At the r2SCAN meta-GGA level, Cr$_{3}$LuMg$_{2}$S$_{8}$ (R$\bar{3}$m, No. 166) shows a formation energy from the elements of -1.44 eV per atom.
According to r2SCAN meta-GGA, Cu$_{3}$GaPt$_{2}$ (Pmm2, No. 25) has a formation energy from the elements of -0.26 eV per atom.